The reaction Y-O-H* + Sn(NMe2)4 → Y-O-Sn(NMe2)3* + HNMe2 (next cycle's ligand exchange; following O-H* + YCp3 → O-Y(C5H5)2* + CpH and then O-Y(C5H5)2* + H2O → O-Y(C5H5)(OH)* + CpH and then O-Y(C5H5)(OH)* + H2O → O-Y(OH)2* + CpH; the grafted Y is bonded to three O and one OH of the surface) on hydroxylated α-cristobalite SiO$_2$(101) (single silanols, 4.9 OH/nm²) (1.63 nm² supercell) was studied in r2SCAN+rVV10 (remark: a surface group had already gained or lost an atom, unlike in the equation; the starting fragment isn't quite the equation's), where its zero-point energy correction to the activation barrier from the adsorbed state equals -0.09 eV, its zero-point correction to E$_{TS}$ − E(separated reactants) equals -0.04 eV, its zero-point energy correction to the adsorption energy before reaction equals 0.05 eV and its reaction zero-point energy change ΔZPE (infinitely separated reactants to infinitely separated products) equals 0.08 eV.